DFT results

A neutral tin-on-scandium antisite defect (Sn_Sc) in monoclinic ScAgSn₂Se₄ (P2/m) (cell size N_atoms = 32) was studied in r2SCAN, where its mean radial shift ⟨Δr⟩ of the defect's first neighbours (negative if inward) equals 0.175 angstrom and its maximum atomic displacement in the host lattice equals 0.187 angstrom.
A neutral calcium-on-antimony antisite defect (Ca_Sb) (5-fold site) in tetragonal Ca₂MgPd₄Sb₃ (P4̄m2) (cell size N_atoms = 30) was studied in r2SCAN, where its mean radial shift ⟨Δr⟩ of the defect's first neighbours (negative if inward) equals 0.243 angstrom and its maximum atomic displacement in the host lattice equals 0.374 angstrom.